According to r2SCAN, P substituting for N in Mn8N (Fm-3m) (1 in 4) (remark: doubtful: the cells may be in different spin or electronic states, so their differences needn't come from the stated change) has a substitution energy E_sub of 1.52 eV. According to PBEsol, Cl substituting for C in Zr4SiC2 (Cmcm) (1 in 8) (remark: doubtful: it relaxed to a cell whose proportions differ from the given one's by over 8%) has a substitution energy E_sub of -0.10 eV.